LaCrO4(OH) (P21/c); DFT-r2SCAN; effective mass of electrons at an angle of 2° to the crystallographic a axis: 2.4 m₀; me* along b: 3.5 m₀; electron effective mass along a direction 2° from the reciprocal axis c*: 11 m₀
Tm2H4S (R-3m); DFT-r2SCAN; electron mass m* in the basal (ab) plane: 0.62 m₀; effective electron mass in the c direction: 0.39 m₀
Y4RuCl4 (C2/c); r2SCAN+rVV10; electron effective mass along a direction 13° from the reciprocal axis c*: 2.0 m₀; effective mass of electrons at an angle of 13° to the crystallographic a axis: 3.8 m₀; me* along b: 4.3 m₀
BiCrO4F (C2/m); DFT-r2SCAN; electron mass 6° off the [10−1] direction: 1.5 m₀; me* along b: 4.0 m₀; electron effective mass along a direction 24° from the reciprocal axis c*: 4.3 m₀
SrCu2Se2 (P-3m1); DFT-r2SCAN; electron mass m* in the basal (ab) plane: 0.14 m₀; effective electron mass in the c direction: 0.16 m₀
AgC2O2 (P21/c); r2SCAN+rVV10; electron mass 24° off the [101] direction: 0.50 m₀; electron mass 34° off the [10−1] direction: 0.61 m₀; me* along b: 0.69 m₀
Na2CoAuH6 (P-3m1); DFT-r2SCAN; electron mass m* in the basal (ab) plane: 0.66 m₀; effective electron mass in the c direction: 0.45 m₀
KAgCO3 (Pcca); DFT-r2SCAN; me* along b: 1.7 m₀; effective electron mass in the c direction: 2.6 m₀; electron effective mass along a: 4.2 m₀
Mg2CoWO6 (P21/c); r2SCAN+U; effective electron mass at 23° to the a* axis: 3.0 m₀; me* along b: 3.4 m₀; electron mass 4° off the [10−1] direction: 10 m₀
beta-NaOH·4H2O; r2SCAN+rVV10; me* along b: 0.50 m₀; electron effective mass along a: 0.53 m₀; effective electron mass in the c direction: 0.58 m₀
CaSO4·2H2O (C2/c); r2SCAN+rVV10; electron effective mass along a direction 5° from the reciprocal axis c*: 0.54 m₀; me* along b: 0.55 m₀; effective mass of electrons at an angle of 5° to the crystallographic a axis: 0.57 m₀
In3AsSe6 (P-1); r2SCAN+rVV10; electron mass 12° off the [1−10] direction: 0.26 m₀; effective electron mass at 35° to the a* axis: 0.35 m₀; electron effective mass along a direction 15° from the reciprocal axis c*: 0.46 m₀
Ag(C8H6ON4S)(PF6) (Cm); r2SCAN+rVV10; me* along b: 1.1 m₀; electron effective mass in a direction tilted 4 degrees from the c axis: 5.6 m₀
Bi2CuPtO6 (P21/c); DFT-r2SCAN; me* along b: 2.0 m₀; electron effective mass along a: 2.0 m₀
K2Cu2PaTe4 (C2/m); r2SCAN+rVV10; electron effective mass in a direction tilted 3 degrees from the c axis: 0.61 m₀; me* along b: 1.1 m₀; effective electron mass at 3° to the a* axis: 6.2 m₀
Sr3Al2(SeO3)6 (R-3c); DFT-r2SCAN; electron mass m* in the basal (ab) plane: 1.4 m₀; effective electron mass in the c direction: 2.4 m₀